First-principles data

ordered Ag<sub>2</sub>Zn<sub>0.5</sub>Cd<sub>0.5</sub>AlTe<sub>4</sub> in #5; MACE-MPA-0 (machine-learned potential); bulk modulus B<sub>0</sub>: 38 GPa
Mn<sub>2</sub>Sr<sub>2</sub>BaSi<sub>4</sub>O<sub>14</sub> in #5, neutral silicon vacancy (site 1 of 2), 46-site supercell; HSE06 (remark: doubtful); calculated largest energy gap near the Fermi level: 2.390 eV; calculated energy separation between the highest filled and lowest empty states: 2.390 eV; M<sub>tot</sub> per cell: 12 Bohr magnetons; maximum local spin moment: 3.262 Bohr magnetons
AlCoIr<sub>2</sub> in #156; GGA-PBEsol; length of lattice vector a: 2.710 Å; length of lattice vector c: 8.232 Å; crystal density: 14.91 g/cm^3; average nearest-neighbour interatomic distance: 2.514 Å; closest atom–atom distance: 2.459 Å
TiSe<sub>2</sub> (titanium diselenide) in #227, (001) facet, 7.5 Å thick film; HISS (remark: doubtful: it includes the strain energy of another functional's geometry); surface energy per unit area: 0.37 J/m^2
Ga<sub>4</sub>Ir<sub>2</sub>Sc(0001) in #166, 20.7 Å thick film; PET-MAD-S 1.6 (machine-learned potential); surface energy per unit area: 1.51 J/m^2
CoMg in #227, neutral interstitial nitrogen atom, 24-site supercell; LDA; density of states within about 0.4 eV of the Fermi energy: 1.042 states/eV per atom; spin polarization near the Fermi level: -46.25 %; maximum local spin moment: 1.390 Bohr magnetons
Al<sub>4</sub>GaN<sub>2</sub>P<sub>3</sub> in #8; r²SCAN; calculated bandgap energy: 0.00 eV
Ba<sub>2</sub>N<sub>2</sub>At in #2, europium dopant on a barium site, 1 of 12 replaced; GGA-PBEsol; energy of substitution: -0.11 eV
Sr2Pt4CuAl3 in P-4m2, neutral Al-on-Pt antisite (site 2 of 3), 30-atom cell; LDA; density of states within about 0.4 eV of the Fermi energy: 0.430 states/eV per atom
Hf2ZrTiSe8 in P2/m, sheet, 2 layers; r2SCAN+D3(BJ); energy of cleavage: 0.38 J/m^2
Ag<sub>5</sub>Pt<sub>3</sub> in #166, gold dopant on a silver site (site 1 of 3), 1 of 20 replaced; GGA-PBEsol; energy of substitution: -0.03 eV
Zr2TaSiC4 in P3m1; r²SCAN; E<sub>form</sub>: -0.19 eV per atom
L12 InNi<sub>3</sub>, manganese dopant on an indium site, 1 of 8 replaced; MACE-MPA-0 (machine-learned potential); energy of substitution: -0.17 eV
GaHf<sub>3</sub>N<sub>2</sub> in #194, phosphorus dopant on a nitrogen site, 1 of 16 replaced; r2SCAN+SOC; density of states within about 0.4 eV of the Fermi energy: 0.345 states/eV per atom
SnPb<sub>4</sub>Se<sub>5</sub> in #71; r²SCAN; calculated lowest direct bandgap: 0.351 eV
TiMo2Se2Te4 in P3m1, neutral Mo vacancy (site 2 of 2), 36-atom cell; r2SCAN+rVV10 (remark: doubtful: the moment doesn't fit the electron count, so bands are partly filled on this k-mesh); M<sub>tot</sub> per cell: 0.747 Bohr magnetons; maximum local spin moment: 0.090 Bohr magnetons